First-principles data

Crystal, System, Functional, Remark, Result
Σ75 (7-51)[11-2] symmetric tilt grain boundary in fluorite CoSi2, -, GGA-PBEsol, not checked against measurements; may include another fault beside the boundary; a lower structure may exist; may depend on the cell's size, "work of separation, W_sep 3.05 J/m^2"
two CsCl-type RhAl(110) electrodes joined by 3.2 O atoms per nm², "layers listed bottom to top, close-packed directions aligned", r²SCAN, this method missed its lab check; an idealized interface; the parted faces rebuild, "interface-stack work of separation, weakest plane 3.18 J/m^2"
the Σ3 (44-5)/(-2-27)[1-10] asymmetric tilt grain boundary in CsCl-type IrAl, -, RPBE, not checked against measurements, "work of separation, W_sep 3.57 J/m^2"
the Σ5 (310)[001] symmetric tilt grain boundary in fluorite NiSi2, -, GGA-PBEsol, not checked against measurements; the cut leaves faces that lie above the crystal's plain ones, "work of separation, W_sep 2.63 J/m^2"
Σ57 (227)[1-10] symmetric tilt grain boundary in CsCl-type NiAl, -, RPBE, not checked against measurements, "work of separation, W_sep 2.88 J/m^2"
Σ17 (223)[1-10] symmetric tilt boundary of a rock-salt ZrN bicrystal, -, GGA-PBEsol, not checked against measurements; the cut leaves faces that lie above the crystal's plain ones, "work of separation, W_sep 3.78 J/m^2"
(20-25) twin boundary of TaN in its WC-type structure, -, RPBE, not checked against measurements, "work of separation, W_sep 3.88 J/m^2"
(32-52) twin interface in Ru (hcp), -, RPBE, not checked against measurements, "work of separation, W_sep 4.26 J/m^2"
Σ55 (756)[11-2] symmetric tilt grain boundary in fcc Rh, -, GGA-PBEsol, not checked against measurements, "work of separation, W_sep 3.98 J/m^2"
Σ59 (7-13)[11-2] symmetric tilt grain boundary in diamond-cubic Ge, -, GGA-PBEsol, not checked against measurements; the cut leaves faces that lie above the crystal's plain ones, "work of separation, W_sep 1.68 J/m^2"
(-113) twin boundary of monoclinic HfO2, -, GGA-PBEsol, not checked against measurements; may depend on the cell's size, "work of separation, W_sep 1.90 J/m^2"
"hcp-Zr symmetric tilt GB, GB plane (20-23), tilt axis [1-210]", -, r²SCAN, not checked against measurements; r2SCAN puts another bulk phase lower; the work of separation may be too high; may depend on the cell's size, "work of separation, W_sep 2.98 J/m^2"
(871)[-111] symmetric tilt CSL boundary (Σ = 57) in BCC Mo, -, GGA-PBEsol, not checked against measurements, "work of separation, W_sep 4.96 J/m^2"
junction of two Cu3Au-type Al3Sc(111) electrodes separated by a layer of Cl with an areal density of 3.5 atoms nm⁻², "stack given from the bottom upwards, close-packed rows parallel, two leads in alignment", RPBE, the same calculation in r2SCAN missed its lab check; an idealized interface, "interface-stack work of separation, weakest plane 0.86 J/m^2"
Σ17 (223) symmetric grain boundary with tilt axis [1-10] in fcc-Ir, -, GGA-PBEsol, not checked against measurements, "work of separation, W_sep 4.55 J/m^2"
the Σ53 (950)[001] symmetric tilt grain boundary in bcc W, -, RPBE, not checked against measurements, "work of separation, W_sep 4.37 J/m^2"
fcc Cu(111)/O/fcc Cu(111) junction with 45.2 O atoms per nm², "stack given from the bottom upwards, close-packed rows parallel, two leads in alignment", GGA-PBEsol, the same calculation in r2SCAN missed its lab check; an idealized interface; the parted faces rebuild; a lower structure may exist, "interface-stack work of separation, weakest plane 0.71 J/m^2"
(111)[1-10] symmetric tilt grain boundary in WSi2 with the C11b structure, -, RPBE, not checked against measurements; the cut leaves faces that lie above the crystal's plain ones, "work of separation, W_sep 2.90 J/m^2"
Σ5 (430)/(100) asymmetric tilt grain boundary with a [001] tilt axis in FCC Au, -, GGA-PBEsol, not checked against measurements, "work of separation, W_sep 1.88 J/m^2"
Σ41 (443)[1-10] symmetric tilt grain boundary in fcc Al, -, RPBE, not checked against measurements, "work of separation, W_sep 1.22 J/m^2"
Σ3 [1-10] asymmetric tilt grain boundary with boundary planes (55-4) and (-1-18) in bcc Ta, -, RPBE, not checked against measurements, "work of separation, W_sep 4.39 J/m^2"
the Σ7 (41-50)[0001] symmetric tilt grain boundary in hcp Hf, -, GGA-PBEsol, not checked against measurements; a lower structure may exist; the work of separation may be too high; may not be converged; may depend on the cell's size; the boundary is a wide layer, "work of separation, W_sep 3.52 J/m^2"
Σ11 (441)/(-2-25)[1-10] asymmetric tilt grain boundary in CsCl-type RuAl, -, GGA-PBEsol, not checked against measurements, "work of separation, W_sep 3.97 J/m^2"
Σ51 (551)[1-10] symmetric tilt grain boundary in diamond-cubic C, -, HSE, not checked against measurements; may not be converged, "work of separation, W_sep 8.55 J/m^2"
C54 TiSi2(001) / 7.7 N atoms per nm² / bcc Mo(110) junction, "stack given bottom-up, 4 surface cells matched to 11, strains of up to 2%, close-packed rows twisted 13° from one crystal to the next, shortest axis a, longest axis c", RPBE, the same calculation in r2SCAN missed its lab check; an idealized interface; the parted faces rebuild; a lower structure may exist, "interface-stack work of separation, weakest plane 2.22 J/m^2"
the Σ9 (5 5 11)/(1 1 13)[1-10] asymmetric tilt grain boundary in diamond-cubic Si, -, GGA-PBEsol, not checked against measurements; a lower structure may exist; may not be converged, "work of separation, W_sep 2.49 J/m^2"
Σ3 (111)[1-10] symmetric tilt grain boundary in bcc Nb, -, r²SCAN, not checked against measurements; a lower structure of the clean boundary exists, "work of separation, W_sep 3.64 J/m^2"
the Σ27 (552)[1-10] symmetric tilt grain boundary in bcc Fe, -, GGA-PBEsol, not checked against measurements; the cleaved cell has opposed moments, "work of separation, W_sep 4.39 J/m^2"
the Σ3 (110) twist grain boundary in rock-salt TiN, -, RPBE, not checked against measurements, "work of separation, W_sep 2.45 J/m^2"
(111)[1-10] symmetric tilt grain boundary in θ-CuAl2, -, RPBE, not checked against measurements; a lower structure may exist, "work of separation, W_sep 1.80 J/m^2"
"hcp-Re symmetric tilt GB, GB plane (30-31), tilt axis [1-210]", -, r²SCAN, not checked against measurements; may depend on the cell's size, "work of separation, W_sep 5.32 J/m^2"
the (321) twin boundary in C11b MoSi2, -, GGA-PBEsol, not checked against measurements, "work of separation, W_sep 3.56 J/m^2"